Simulation summary

HfAlF7 [P21, monoclinic] by Slack's formula on r2SCAN's elastic constants → Slack-model lattice thermal conductivity κL at 300 K 12.2 W m-1 K-1
NaTaB2O6 [R-3, rhombohedral] by Slack's formula on r2SCAN's elastic constants → Slack-model lattice thermal conductivity κL at 300 K 5.4 W m-1 K-1
Sn2GaTlSe6 [P1, triclinic] by Slack's formula on r2SCAN+rVV10's elastic constants → Slack-model lattice thermal conductivity κL at 300 K 0.6 W m-1 K-1
Zn10Cs2P3Br13 [Cm, monoclinic] by Slack's formula on r2SCAN+rVV10's elastic constants → Slack-model lattice thermal conductivity κL at 300 K 0.5 W m-1 K-1